First-principles data

We ran r2SCAN on the 99Ru Mössbauer spectrum of La2Ru2B2C (space group C2/m) and found that its δ(Ru) relative to metallic Ru is 0.07 mm/s, its Ru Mössbauer quadrupole coupling constant e²qQ is 0.39 mm/s, its principal component of the electric field gradient at the ruthenium site is 5.00 ×10²¹ V/m² and its asymmetry parameter of the electric field gradient at Ru is 0.91.
When InGaSeS2 (space group Cmc21) is calculated with r2SCAN+rVV10, the bulk-to-shear modulus ratio is 1.80, the speed of longitudinal sound waves is 3.78 km s⁻¹, the sound velocity v_T (shear mode) is 2.14 km s⁻¹, the average sound speed v_avg is 2.38 km s⁻¹, the characteristic Debye temperature Θ is 248 K and the minimum lattice thermal conductivity κ_min is 0.55 W m⁻¹ K⁻¹.
We ran r2SCAN+rVV10 on ZrF4·3H2O (space group P21/c) and found that its Zr 4d electron count per atom (filled states) is 1.5, its occupied Zr 4d band center relative to the valence band maximum is -3.48 eV, its O 2p electron count per atom (filled states) is 5.0, its occupied O 2p band center relative to the valence band maximum is -2.66 eV, its H 1s electron count per atom (filled states) is 0.3 and its occupied H 1s band center relative to the valence band maximum is -5.72 eV.
When AgS2Cl (space group C2/m) is calculated with HSE06, the calculated min. direct gap is 1.10 eV and the calculated band gap with SOC is 0.87 eV.
When Rb2Hg3Te4 (space group Pbcn) is calculated with r2SCAN+rVV10 shifted to the HSE06 gap, the refractive index n (λ → ∞) is 2.77, the optical permittivity ε_opt is 7.69, the 589 nm refractive index is 3.46, the double refraction at long wavelengths is 0.275, the birefringence at 589 nm is 0.404 and the threshold energy for direct absorption of 1 per micrometer is 1.95 eV.
When intermetallic Sc2CrMn3 (space group C2) is calculated with r2SCAN (remark: metallic, and in good metals electrons carry most of the heat), the bulk-to-shear modulus ratio is 1.33, the speed of longitudinal sound waves is 5.13 km s⁻¹, the sound velocity v_T (shear mode) is 3.14 km s⁻¹, the average sound speed v_avg is 3.47 km s⁻¹, the characteristic Debye temperature Θ is 397 K and the minimum lattice thermal conductivity κ_min is 0.94 W m⁻¹ K⁻¹.
When LiCd2InSe4 (space group Cm) is calculated with r2SCAN+rVV10, the Cd 4d electron count per atom (filled states) is 10, the occupied Cd 4d band center relative to the valence band maximum is -7.75 eV, the In 5s electron count per atom (filled states) is 1.0, the occupied In 5s band center relative to the valence band maximum is -5.90 eV, the In 5p electron count per atom (filled states) is 1.6 and the Se 4p electron count per atom (filled states) is 5.0.
When Ra3CdSi2O8 (space group P-3m1) is calculated with r2SCAN, the NN Si–O separation is 1.60 angstrom, the NN Cd–O separation is 2.32 angstrom and the NN Ra–O separation is 2.59 angstrom.